[r2SCAN on HSE06 geometries] 4H-carborundum (space group P6₃mc, No. 186), Fe-for-Si substitution, 4H polytype, charge -1, spin 5/2, on the hexagonal site of Si, about C3v symmetry, nucleus: C with 3 Si at 1.84 to 1.85 Å and 1 Fe at 2.01 Å, 2.01 Å from the atom with the most spin, mean of 3 alike (remark: in a test radical the isotropic part was over 25% off the all-electron value): isotropic ¹³C hyperfine coupling a = 5.20 MHz, axial ¹³C hyperfine coupling b (A∥ = a + 2b) = 3.03 MHz